First-principles data

[mBJ] H1 K1 O2 Si1 in Cmcm, No. 63: calculated smallest direct gap = 6.794 eV